Calculated properties

* shorted metal-ferroelectric-metal structure of Pca2_1 Hf0.5Zr0.5O2(001) with Mo(110) as top and bottom electrodes, 8 cation planes thick, ordered alloy, bcc Mo strained to fit the film, single domain, polarization counted from cubic fluorite, with Ge in place of all the outermost cations at its top interface: PBEsol on r2SCAN+rVV10 geometries (remark: not checked against measurements; an interface reacted; such voltages were far off in lab checks, mostly with the wrong sign) built-in voltage (top electron barrier minus bottom, at zero displacement field) 0.47 V